The (11-20) face of ordered Mg0.5Hg0.25Zn0.25Te [#160] (11.4 Å thick film) was studied in RPBE (remark: doubtful: it includes the strain energy of another functional's geometry), where its E_surf equals 0.2 J/m2.
A fluorine-for-oxygen substitution (F_O) (next to 3 Mg and 3 Zn) in ordered Mg0.75Zn0.25O [#166] (substituted fraction x = 1/16) was studied in DFT (PBEsol), where its substitution energy E_sub equals 1.4 eV.
Within DFT (PBE), the (001) surface of rock-salt ZrC [Fm-3m] (11.8 Å film) is found to have an E_surf of 1.6 J/m2. In experiments on ZrC (Fm-3m), the mean surface energy is 0.9 J/m².
Neutral gallium on the arsenic site (Ga_As) (site 2 of 2) in ordered Al1.5Ga1.5As2Bi [#8] (48 atoms per supercell, pure elements as reference) was studied in r²SCAN+rVV10 (remark: doubtful: it includes the strain energy of another functional's geometry), where its defect formation energy equals 2.1 eV.
A two-dimensional (2D) nanosheet of ordered Hf0.5Ti0.5Si0.5Ge0.5Te4 was studied in DFT (PBE), where its average nearest-neighbour interatomic distance equals 2.715 Å, its height difference Δz between the highest and lowest atoms equals 7.267 Å, its lattice constant a equals 3.955 Å, its lattice constant b equals 10.91 Å, its average distance from Ge to its 4 nearest neighbors equals 2.735 Å and its average distance from Si to its 4 nearest neighbors equals 2.659 Å.
Within HSE06@PBE, a two-dimensional (2D) nanosheet of MoSeTe [#156] (N = 2 layers) (remark: doubtful) is found to have an IP of 5.6 eV.
Neutral molybdenum on the tungsten site (Mo_W) in ordered W0.5Mo0.5O2 [#187] (24 atoms per supercell, pure elements as reference) was studied in optB88-vdW (remark: doubtful: it includes the strain energy of another functional's geometry), where its defect formation energy equals -0.1 eV.
ZnGeO2 [#6] was studied in MACE-MPA-0 (machine-learned potential), where its max. Γ phonon freq. (computed cell) equals 605.2 cm-1.
A neutral lithium interstitial defect (Li_i) in Ti2SnO6 [#5] (36 atoms per supercell, pure elements as reference) was studied in MACE-MPA-0+D3(BJ) (machine-learned potential), where its defect formation energy equals -2.4 eV.
Within r2SCAN meta-GGA, a cadmium-for-aluminum substitution (Cd_Al) (site 1 of 5) in Al10WNb [#149] (with 2.5% cadmium) (remark: doubtful) is found to have a DOS within ~0.4 eV of E_F of 0.314 states/eV per atom.
The (100) surface of WMoSi4 [C2/m] (11.8 Å film) was studied in DFT (PBEsol) (remark: doubtful: it includes the strain energy of another functional's geometry), where its E_surf equals 2.7 J/m2.
VTa2C3 [#71] was studied in PET-MAD-S 1.6 (machine-learned potential), where its mean atomic volume equals 10 Å³ per atom.
Si5Ge11 [Pm] was studied in SevenNet-l3i5 (machine-learned potential), where its mean atomic volume equals 23 Å³ per atom.
Within DFT (PBEsol), the (110) face of nickel sulphide [#225] (13.2 Å thick film) is found to have a DOS within ~0.2 eV of E_F of 0.807 states/eV per atom.
The (11-20) face of AlB2-type vanadium diboride (4.5 Å thick film) was studied in r2SCAN meta-GGA, where its DOS within ~0.2 eV of E_F equals 0.476 states/eV per atom.
Within DFT-LDA, ordered Mg0.25Zn0.5Cd0.25O [#6] is found to have a CBM effective mass of 0.15 m_e.
Within MACE-MPA-0 (machine-learned potential), the (10-10) surface of delafossite InCuO2 [R-3m] (5.8 Å film) is found to have an E_surf of 1.1 J/m2.
Within DFT (PBE), the (0001) face of tripotassium phosphide [#194] (20.3 Å thick film) is found to have an average nearest-neighbour interatomic distance of 3.339 Å, an extent of the slab's atomic coordinates along the surface normal of 18.72 Å and a minimum distance between any two atoms of 3.300 Å.
A neutral Al vacancy in BAlPSb [Pmm2] (32-atom cell, from the pure elements) was studied in r2SCAN meta-GGA (remark: doubtful: it includes the strain energy of another functional's geometry), where its defect formation energy equals -1.2 eV.
Within DFT (PBE), Si substituting for Ga (site 1 of 2) in In2GaAs3 [P3m1] (1 in 6) (remark: doubtful) is found to have a total spin magnetic moment of the cell of 0.333 Bohr magnetons and a largest local magnetic moment (spin contribution) of 0.027 Bohr magnetons.
Within r2SCAN meta-GGA, the (010) face of lanthanum nickel dicarbide [#38] (4.6 Å thick film) is found to have a calculated band-gap energy of 0.0 eV. In experiments on bulk LaNiC2 (CeNiC2 type, Amm2), the band gap is 0 eV (a metal, no gap).
Within HSE06 hybrid DFT, ferroelectric lithium metatantalate is found to have a calculated band-gap energy of 5.2 eV. As measured, it has a band gap of 4.7 eV.
Within DFT (PBEsol), Li substituting for Zn in AlGaZnO4 [Imma] (1 in 4) is found to have a total spin magnetic moment of the cell of 0.981 Bohr magnetons and a largest local magnetic moment (spin contribution) of 0.102 Bohr magnetons.
A neutral nitrogen vacancy defect (Vac_N) (site 1 of 3) in ordered Hf0.8Zr0.2N [#166] (30 atoms per supercell, pure elements as reference) was studied in DFT (PBEsol), where its defect formation energy equals 3.6 eV.